DFT results

[HSE06] tetragonal Fe₅Ge₂Mo (P4̄m2, tetragonal) (remark: doubtful: the cell and its end members may not have kept one structure): alloy formation enthalpy from the Pm3̄n parent compounds Fe₃Ge and Mo₃Ge = 122.7 meV per atom